Calculated properties

Calculations on a substrate-free Hf$_{0.5}$Zr$_{0.5}$O$_2$ film with a thickness of 8 cation layers, cut parallel to the (011) plane of the polar Pca21 crystal (polarization along c, alternating Hf and Zr planes, 3 O per 37 Å² cell on each surface replaced by 2 F each) with r2SCAN+rVV10 (remark: not checked against measurements) yield a relative change in interlayer spacing from the bulk value for cation layers 2 and 3 (layer 1 at the positive face of the polarisation) of 8.4 %, a relative change in interlayer spacing from the bulk value for cation layers 3 and 4 (layer 1 at the positive face of the polarisation) of 0.8 %, a relative change in interlayer spacing from the bulk value for cation layers 4 and 5 (layer 1 at the positive face of the polarisation) of 2.0 %, a relative change in interlayer spacing from the bulk value for cation layers 5 and 6 (layer 1 at the positive face of the polarisation) of -1.6 % and a relative change in interlayer spacing from the bulk value for cation layers 6 and 7 (layer 1 at the positive face of the polarisation) of 9.9 %.